DFT results

r2SCAN+rVV10 gives a 4-atom Ru cluster on hydroxylated monoclinic HfO2(-111), with 2.3 terminal OH and 2.3 bridging OH per nm² (most stable horizontal arrangement) a minimum Ru–Ru distance within the cluster of 2.26 Å, a closest contact with a surface O atom of 2.11 Å, a cluster net charge from Bader analysis of 0.29 e, a cluster-projected net spin moment, Hirshfeld scheme of 5.9 μ_B and a cluster–support adhesion energy, E_adh (gas-phase cluster fixed in the adsorbed geometry as reference, positive for binding) of 4.87 eV.
rev-vdW-DF2 gives an ordered monolayer of the thiol C11H25NS (R-SH → RS* + ½ H2, R = 11-aminoundecyl) on clean Pt(111) single-crystal surface (surface density 4.28 molecules per nm², 2 in each cell) (remark: this kind of calculation missed its lab check) a monolayer thickness d between the uppermost atoms of the uncoated substrate and of the molecules, neglecting H of 13.3 Å.
PBEsol predicts that a 2-atom Re cluster on bare RuO2(110) (lowest form found, including any reaction with the surface) (remark: it reacts with the surface, and a lower structure may well be missing; the slab's magnetism may be an artefact) has a minimum Re–Re distance within the cluster of 2.61 Å, a closest contact with a surface O atom of 1.69 Å, a cluster net charge from Bader analysis of 2.76 e, a cluster-projected net spin moment, Hirshfeld scheme of 0.0 μ_B and a cluster–support adhesion energy, E_adh (gas-phase cluster fixed in the adsorbed geometry as reference, positive for binding) of 13.45 eV.
r2SCAN-D4/SMD//B3LYP-D4 gives HF attack on a ScF2(H2O)-NHSc(OH)2(H2O) cluster representing ScN with Sc–N bond rupture in aqueous medium (plus 3 explicit H2O, etchant conc. 1 M, route beginning with attachment of the incoming group to the metal) (remark: this method missed its lab check; the metal has fewer neighbors than in many solids, so may react far more easily than its film; the metal may hold too few waters; ωB97M-V's barriers on metals are below measured ones; forms with a further bridge, which can be much lower, were left out) an overall free-energy barrier ΔG‡ (25 °C, largest climb from the reactants or any earlier minimum) of 41.9 kJ/mol and a log10 of the pseudo-first-order Eyring rate constant per bond in s⁻¹ at 25 °C and 1 mol/L etchant of 5.5.
DD-RSH-CAM gives an Al_Mg center in Mg3CdTe4 (#215) (alloy with ordered site occupancies) (remark: spin-orbit coupling matters here, and is left out; this method missed its lab check) a (1+/1−) transition level above the valence band of 2.98 eV and a (1+/1−) transition level below the conduction band of 0.38 eV.
HSE06 gives Cu on Ga's site in zinc-blende GaP (F-43m) (net spin 2 μB at charge 0 and 1 μB at charge -1) (remark: such energies were too low in their lab check) a vertical PL energy, conduction band electron captured by the defect at q = 0 of 1.82 eV, an E_abs for electron photoemission to the conduction band from q = -1 (vertical) of 2.04 eV, a vertical optical emission energy, defect to valence band, charge -1 before capture of 0.22 eV and a Franck-Condon photoionization energy for hole release from charge 0 of 0.44 eV.
PBEsol predicts that a Ga_Be center in bromellite (beryllium oxide) (net charge -1 e) has a d_Ga–O (3 nearest O) of 1.99 Å, a force constant k of the Ga–O stretch (3 nearest O atoms) of 7.6 eV/Å², a separation between gallium and its 4th closest neighboring oxygen atom of 2.31 Å and a bond-stretching force constant k between Ga and its 4th closest O atom of 2.8 eV/Å².
LAK on r2SCAN geometries predicts that an O atom (neighbours Ga at 1.85 Å (which has 4 O), Ga at 1.87 Å (4 O), In at 2.37 Å (5 O); 2.79 Å from the defect) at an O vacancy (charge +1; the missing O was bonded to 1 In and 2 Ga; nearest metals Ga at 1.6 Å, In at 1.8 Å, Ga at 2.6 Å, Ga at 3.3 Å and In at 3.4 Å) in a-InGaO (In:Ga = 1:2) (remark: not checked against measurements; a learned potential made the glass; this form is never the stable one in HSE06) has an oxygen-17 isotropic hyperfine coupling (HFC) of -72.6 MHz, a principal ¹⁷O hyperfine coupling constant of smallest magnitude of -63.2 MHz, an oxygen-17 principal hyperfine parameter A of intermediate magnitude of -63.5 MHz and a principal ¹⁷O hyperfine coupling constant of largest magnitude of -91.2 MHz.
r2SCAN predicts that Rh diffusing by the vacancy mechanism in Ti2AlN (#194) (substitutional on the Al site, paired with V_Al) (remark: this method missed its lab check) has an extrinsic diffusion activation energy (fixed vacancy concentration) of 0.86 eV.
transition-state theory with Eckart tunneling on r2SCAN-D4//ωB97X-D3(BJ) predicts that the gas-phase protolysis Ta((CH3)3CN)(N(CH3)2)3 + (CH3)3CNH2 → Ta((CH3)3CNH)((CH3)3CN)(N(CH3)2)2 + HN(CH3)2 (remark: the same calculation in ωB97M-V missed its lab check on rates) has a decadic logarithm of the reaction rate constant in cm³ per molecule per second at 100 °C in the high-pressure limit of -17.4, a decadic logarithm of the reaction rate constant in cm³ per molecule per second at 200 °C in the high-pressure limit of -17.2, a decadic logarithm of the reaction rate constant in cm³ per molecule per second at 300 °C in the high-pressure limit of -17.0 and a decadic logarithm of the reaction rate constant in cm³ per molecule per second at 400 °C in the high-pressure limit of -16.8.
PBEsol on HSE06 geometries gives Ga on Al's site next to Ge on Al's site in wurtzite AlN (P63mc) (charge 0, spin 1/2, about Cs symmetry, nucleus: Ge with 4 N at 1.96 to 1.99 Å, part of the defect and with the most spin) (remark: this charge is never the stable one) a germanium-73 quadrupole coupling constant (QCC) of 7.69 MHz and a Voronoi spin population of the atom of 0.232 electrons.
r2SCAN+rVV10 gives a Nb_Ge center in Ge4Se3S (#2) (at the 2i position of the ordered alloy, a site surrounded by 1 S and 2 Se atoms at 2.53 Å on average) a QTAIM charge of the Nb atom with the defect in the +2 charge state of 1.60 e, a QTAIM charge of the Nb atom with the defect in the +1 charge state of 1.44 e, a QTAIM charge of the Nb atom with the defect in the 0 charge state of 1.26 e, a QTAIM charge of the Nb atom with the defect in the -1 charge state of 1.21 e and a QTAIM charge of the Nb atom with the defect in the -2 charge state of 1.16 e.
HSE06 predicts that tin substituting for indium together with added fluorine near the amorphous HfO2/amorphous In2O3 interface (at a depth of 3.0 Å in amorphous In2O3 from interface 1) (remark: one site in one model) has an integrated spin density in charge state 0 of 0.00 μ_B.
r2SCAN+rVV10 gives the reaction H(surface) + HI(g) → I(surface) + H2(g) on 4H-SiC(000-1) with a full H monolayer on the surface C atoms, after 1.0 nm⁻² of the H have been replaced by I (surface unit cell of 0.98 nm²) (remark: this method missed its lab check on metals; on the hexagonally stacked one of this polytype's two terraces) a cumulative average reaction energy up to this coverage, starting from zero of 0.25 eV.
HSE06 ΔSCF on r2SCAN+rVV10 geometries gives a C atom (in C9H17N2O3Zr; bonded to 3 H and N; one of 4 alike) of the adsorbed product of the step O-Zr(C5H5)(NMe2)2* + O3 → O-Zr(NMe2)2(C5H5O3)* (earlier: ZrCp(NMe2)3 binds at O-H and loses NMe2 as HNMe2) on α-cristobalite SiO2(101) slab with single (Q3) silanols at a coverage of 4.9 nm⁻² (at a coverage of 0.61/nm²) (remark: its lab check passed, but had no case like this; the product may have lower forms) a BE(C 1s) relative to E_vac of the surface prior to adsorption (single-line experimental calibration) of 290.84 eV.
r2SCAN predicts that Cl on S's site next to N on S's site in 2H-MoS2 (P63/mmc) (2H polytype, at the measured lattice, charge -1, Cs symmetry, local vibrational mode: the 2nd highest of 4) has a ν_harm(¹⁵N) − ν_harm(¹⁴N) for isotopic substitution of the defect N of -18.0 cm-1.
r2SCAN-D4/SMD//B3LYP-D4 predicts that the aqueous cleavage of the Si-O bond of Si(OSiH3)(OH)2-OSiH3 (a cluster model of SiO2) by F⁻ (4 further explicit waters, etchant at 1 mol/L, associative path) (remark: this method missed its lab check) has a G(reactant complex) − G(separated reactants) at 25 °C of 1.5 kJ/mol, a ΔG‡(TS1) vs. separated reactants (Si–F formation, 25 °C) of 32.2 kJ/mol, a ΔG(INT) vs. separated reactants (adduct, 25 °C) of 18.0 kJ/mol, a Gibbs free energy change ΔG on going from the separated reactants to the second TS (Si–O scission) at 25 °C of 50.0 kJ/mol and a ΔG of the product complex vs. separated reactants (25 °C) of 15.3 kJ/mol.
transition-state theory on r2SCAN+rVV10 gives one CH4 molecule in GeSe2 glass (at one cell's bottleneck, in a ring of 10 Ge and 10 Se atoms, centred 2.56 Å from the nearest atom of the undisturbed glass, closest contact H to Se 2.61 Å) (remark: not checked against measurements; a learned potential made the glass; uncertain by an order of magnitude or more; a real film may be far more permeable) a log10 of that cell's dilute-gas permeability in mol/(m s Pa) at 25 °C of -24.9, a log10 of that cell's dilute-gas permeability in mol/(m s Pa) at 200 °C of -21.2 and a log10 of that cell's dilute-gas permeability in mol/(m s Pa) at 400 °C of -19.2.
r2SCAN+rVV10 + harmonic transition-state theory on rescaled r2SCAN geometries and vibrations predicts that Ar_i diffusion in trimolybdenum silicide (#223) (remark: not checked against measurements; the small cell strains the interstitial, raising its energy; most of the impurity would be trapped at vacancies, so a measured diffusivity would be lower) has a log₁₀ D (D in m²/s) at 100 °C of -11.5, a log₁₀ D (D in m²/s) at 400 °C of -9.3, a log₁₀ D (D in m²/s) at 800 °C of -8.3, an effective activation energy of diffusivity, −k_B d(ln D)/d(1/T), at 400 °C of 0.36 eV and a base-10 logarithm of the Arrhenius prefactor for diffusion in m²/s at 400 °C of -6.7.
HSE06 ΔSCF on r2SCAN geometries gives an In atom (neighbours O at 2.01, 2.01, 2.05 and 2.08 Å; nearest metal In at 3.06 Å; 2.52 Å from the defect) at an O vacancy (charge +2; the missing O was bonded to 4 In; nearest metals In at 2.4 Å, In at 2.5 Å, In at 2.5 Å, In at 2.7 Å and Zn at 3.5 Å) in a-InZnO (In:Zn = 2:1) (remark: not checked against measurements; a learned potential made the glass; without the cell's charged background, about 0.2 eV higher per unit of positive charge) an In 3d XPS binding energy shift vs. the mean over In atoms in the defect-free film of 0.08 eV.
LAK on r2SCAN geometries predicts that an O atom (bonded to 2 In and 1 Zn; 3.16 Å from the defect) at interstitial H (charge -1; as H on metal; nearest metals Ga at 1.8 Å, In at 2.1 Å, Ga at 2.5 Å, Zn at 2.6 Å and Ga at 2.6 Å) in a-InGaZnO (In:Ga:Zn = 1:3:2) (remark: such values missed their lab check; a learned potential made the glass; usually not the lowest form at this charge) has an oxygen-17 quadrupolar coupling C_Q of 5.05 MHz.
rev-vdW-DF2//r2SCAN+rVV10 gives a neutral B atom on Ga's site in GaAs(001)-β2(2×4), clean (surface cell area 2.55 nm²) (remark: r2SCAN+rVV10 missed its lab check) a ΔE_seg from atomic layer 6 to a fourfold site of atomic layer 2 (top layer = 1), negative if favourable of 0.19 eV, an E_seg (layer 6 → layer 2, threefold site), negative if favorable of -0.01 eV and a ΔE_seg (L6 → L4), <0 favourable of -0.09 eV.
rev-vdW-DF2 predicts that the band of the Si-N stretch of NH bonded to two Si (mixed with the Si-N stretch of NH2 bonded to Si; one mode per cell) at the reacting site after the step N-H* + Hf(NMe2)4 → N-Hf(NMe2)3* + HNMe2 on amorphous Si3N4 with surface NH2 (4.3 nm⁻²) and NH (4.3 nm⁻²) (1.2 nm² supercell) (remark: one small patch, and a learned potential made the glass; the product may have lower forms) has a d_avg of the bonds involved in the stretching mode of 1.726 Å.
HSE06 on r2SCAN geometries gives a Zn atom (bonded to 5 O; to 4 O without the defect; 2.95 Å from the defect) at interstitial H (charge -1; as a hydroxyl; nearest metals Ga at 2.4 Å, Ga at 2.6 Å, Zn at 2.6 Å, Ga at 2.7 Å and Zn at 2.9 Å) in a-GaZnO (Ga:Zn = 5:1) (remark: such values missed their lab check; a learned potential made the glass; metals trap two of the electrons; includes a lasting rearrangement of the glass; the sign means little, as η is near 1) a C_Q(⁶⁷Zn) of -20.2 MHz.
r2SCAN predicts that an In atom (bonded to 5 O; 3.32 Å from the defect) at an O vacancy with one H 2.7 Å away (charge -1; as H on metal; the missing O was bonded to 2 In and 1 Ga; the metals nearest to the vacant site are In at 1.5 Å, Ga at 1.7 Å, In at 2.9 Å, Zn at 3.2 Å and In at 3.3 Å) in a-InGaZnO (In:Ga:Zn = 3:1:1) (remark: such values missed their lab check, which had only other elements; a learned potential made the glass; metals trap two of the electrons, and in HSE06 such forms are almost never as stable as charge +1; includes a lasting rearrangement of the glass) has a ¹¹⁵In C_Q of 156 MHz and an asymmetry parameter η of the electric field gradient tensor of 0.59.
r2SCAN-D4//ωB97X-D3(BJ) gives the gas-phase abstraction Ir(acac)(CO)2 + F → Ir(CH3C(O)CHC(CH2)O)(CO)2 + HF (acac: acetylacetonate) (remark: the same calculation in ωB97M-V missed its lab check on transition metals' reaction enthalpies) an enthalpy of reaction at 298 K of -184.8 kJ/mol.
HSE06 (partly with r2SCAN force constants) + T-matrix and Boltzmann transport predicts that a Ti_i center in cubic boron arsenide (charge state +1, 3 unpaired electrons, free-carrier scattering neglected, defect concentration 1 × 10²⁰ cm⁻³) (remark: the same calculation in r2SCAN missed its lab check on dopants that give free carriers; leaves out scattering by the defect's spin or reorientation) has a LTC at room temperature with a 20 nm boundary MFP of 15.8 W/(m K), a LTC at room temperature with a 100 nm boundary MFP of 35.7 W/(m K) and a LTC at room temperature with a 1000 nm boundary MFP of 70.4 W/(m K).
r2SCAN on HSE06 geometries gives the (O_i + Si_La) complex in hexagonal lanthanum oxide (#164) (charge +2, spin 1/2, about Cs symmetry, nucleus: La with 7 O at 2.34 to 2.77 Å, 4.77 Å from the atom with the most spin) (remark: the isotropic part lacks core polarization) an A_iso(¹³⁹La) of 6.10 MHz and a b(¹³⁹La) (A∥ = a_iso + 2b) of 1.23 MHz.
transition-state theory with Eckart tunneling on PW6B95-D3(BJ)//ωB97X-D3(BJ) gives the gas-phase abstraction Rh(MeCp)(chd) + F → Rh(cyclo[CH2CHCHCHCHCH])(MeCp) + HF (chd: 1,3-cyclohexadiene) (remark: not checked against measurements; in ωB97M-V at 300 °C it's limited by collisions, so only an upper bound; overstated, as the saddle lies below the reactants) a decadic logarithm of the reaction rate constant in cm³ per molecule per second at 100 °C in the high-pressure limit of -9.3, a decadic logarithm of the reaction rate constant in cm³ per molecule per second at 200 °C in the high-pressure limit of -9.2, a decadic logarithm of the reaction rate constant in cm³ per molecule per second at 300 °C in the high-pressure limit of -9.2 and a decadic logarithm of the reaction rate constant in cm³ per molecule per second at 400 °C in the high-pressure limit of -9.2.
r2SCAN predicts that an H atom (neighbours Ga at 1.60 Å (which has 3 O), In at 2.33 Å (4 O); nearest O at 2.74 and 2.78 Å) at an O vacancy holding one H (charge 0; as H on metal; the missing O was bonded to 2 In and 1 Ga; nearest metals Ga at 1.8 Å, In at 2.3 Å, Zn at 2.9 Å, In at 3.0 Å and Ga at 3.1 Å) in amorphous InGaZnO4 of low density (4.75 g/cm³) (remark: not checked against measurements; a learned potential made the glass; this form is never the stable one in HSE06) has a Fermi contact term of the ¹H hyperfine interaction of 8.4 MHz, a smallest-magnitude principal value of the ¹H hyperfine tensor of 6.4 MHz, a ¹H hyperfine coupling tensor principal component (intermediate in magnitude) of 6.8 MHz and a largest-magnitude principal value of the ¹H hyperfine tensor of 11.9 MHz.
rev-vdW-DF2 gives cyclo-C(O)CCHCHCHCH_ads at the Ir(100) surface a minimum bond length from adsorbed-species oxygen to surface iridium of 2.05 Å, a minimum bond length from adsorbed-species carbon to surface iridium of 2.02 Å, an O–C bond length in the adsorbate of 1.31 Å and a d_max(C-C) within the adsorbate of 1.50 Å.
ωB97M-V//ωB97X-D3(BJ) gives the protonolysis reaction ZnH(C2H5)(g) + H2(g) → ZnH2(g) + C2H6(g) an Eckart tunnelling correction κ for the highest-energy TS at 100 °C of 11, an Eckart tunnelling correction κ for the highest-energy TS at 200 °C of 3.3, an Eckart tunnelling correction κ for the highest-energy TS at 300 °C of 2.1 and an Eckart tunnelling correction κ for the highest-energy TS at 400 °C of 1.7.